First-principles data

## tetragonal barium titanate, substitutional Sr on the Ba site
r2SCAN meta-GGA results
remark: the perfect host is probably unstable at 0 K; this charge state isn't settled
Q_Bader(Sr), q = +2: 1.65 e